Computed values

Formula  System  Method  Remark  Base-10 logarithm of the desorption rate constant in s⁻¹ at 200 °C  Base-10 logarithm of the desorption rate constant in s⁻¹ at 300 °C  Base-10 logarithm of the desorption rate constant in s⁻¹ at 400 °C
SiBr3CH3 adsorbed on Si-terminated C49-TiSi2(021) (axes a < c < b)  -  detailed balance with unit sticking on rev-vdW-DF2  this method missed its lab check on binding energies  12.7  13.3  13.8
Mo(N(CH3)2)4 adsorbed on Si-terminated Mo3Si(110)  -  detailed balance with unit sticking on r2SCAN+rVV10//rev-vdW-DF2  the same calculation in rev-vdW-DF2 missed its lab check on binding energies; an adsorbed state has a lower form, perhaps behind a barrier  3.9  6.3  7.9
CF₄ adsorbate on W(110)  -  detailed balance with unit sticking on optB88-vdW//rev-vdW-DF2  the same calculation in rev-vdW-DF2 missed its lab check on binding energies  12.9  13.1  13.1
cyclo[CH₂CH₂CH₂CHCH]* on Si-terminated TaSi₂(101̄2)  -  detailed balance with unit sticking on optB88-vdW//rev-vdW-DF2  the same calculation in rev-vdW-DF2 missed its lab check on binding energies  7.7  9.4  10.7
AlCp adsorbed on Al/Rh-terminated RhAl(110)  -  detailed balance with unit sticking on optB88-vdW//rev-vdW-DF2  the same calculation in rev-vdW-DF2 missed its lab check on binding energies  -15.2  -9.7  -5.9
CO(ads) on IrSi(011) (b < a < c setting) with outermost Si layer  -  detailed balance with unit sticking on optB88-vdW//rev-vdW-DF2  the same calculation in rev-vdW-DF2 missed its lab check on binding energies  1.6  4.1  5.9
Hdmap adsorbed on Al/Ni-terminated NiAl(110)  Hdmap: 1-dimethylamino-2-propanol  detailed balance with unit sticking on optB88-vdW//rev-vdW-DF2  the same calculation in rev-vdW-DF2 missed its lab check on binding energies  5.2  7.3  8.8
CH₂CHCHCH₂ adsorbate on Ru(0001)  -  detailed balance with unit sticking on rev-vdW-DF2  this method missed its lab check on binding energies  -8.7  -4.0  -0.8
MoCl₅ adsorbate on Mo(321)  -  detailed balance with unit sticking on r2SCAN+rVV10//rev-vdW-DF2  the same calculation in rev-vdW-DF2 missed its lab check on binding energies; some starts fell apart, so it may be short-lived  -62.2  -48.2  -38.4
HCHO on δ-Ni₂Si(100), Ni-terminated, in the b < a < c axis setting  -  detailed balance with unit sticking on optB88-vdW//rev-vdW-DF2  the same calculation in rev-vdW-DF2 missed its lab check on binding energies  6.0  7.9  9.2
adsorbed AlH₂(hfac) on copper (111)  hfac: hexafluoroacetylacetonate  detailed balance with unit sticking on optB88-vdW//rev-vdW-DF2  the same calculation in rev-vdW-DF2 missed its lab check on binding energies; a bond is so stretched that an adsorbate may be little more than its pieces  3.6  6.1  7.8
Mo(N(CH3)2)4 adsorbed on Mo/N-terminated β-Mo2N(001)  -  detailed balance with unit sticking on r2SCAN+rVV10//rev-vdW-DF2  the same calculation in rev-vdW-DF2 missed its lab check on binding energies; may include the slab's own magnetism  -28.5  -19.6  -13.4